Simulation summary

## T2-MgAl2C2, Va_Mg, under the most favorable growth conditions for the defect
r2SCAN with HSE06 band edges results
remark: further charges may be stable
formation energy (E_F = E_g/2): 1.85 eV

## SiSe2 (silicon diselenide) (P2_1/c), Se_Si, 4e (0.12, 0.06, 0.12), under optimal growth conditions for forming this defect
r2SCAN+rVV10 with HSE06 band edges results
remark: further charges may be stable
formation energy (E_F = E_g/2): 1.50 eV

## Sr6ScAl(BO3)6 (R-3), B vacancy, in the growth that favours it most
r2SCAN with HSE06 band edges results
formation energy (E_F = E_g/2): 1.95 eV

## antifluorite magnesium germanide, Al_Mg, under the most favorable growth conditions for the defect
r2SCAN with HSE06 band edges results
formation energy (E_F = E_g/2): 0.29 eV

## CuBSeS (Cc), Mg_Cu, under the most favorable growth conditions for the defect
r2SCAN with HSE06 band edges results
formation energy (E_F = E_g/2): 1.82 eV

## AgZnPO4 (silver zinc phosphate) (P2_1/c), Va_Zn, under the most favorable growth conditions for the defect
r2SCAN with HSE06 band edges results
remark: further charges may be stable
formation energy (E_F = E_g/2): 1.75 eV

## chalcopyrite-type ZGP, H_i, under the most favorable growth conditions for the defect
r2SCAN with HSE06 band edges results
formation energy (E_F = E_g/2): 1.84 eV

## CaHfTi2O7 (P-1), Va_O, 2i, frac. coords. 0.07 0.22 0.79, growth conditions minimizing the defect's E_form
r2SCAN with HSE06 band edges results
remark: further charges may be stable
formation energy (E_F = E_g/2): -2.46 eV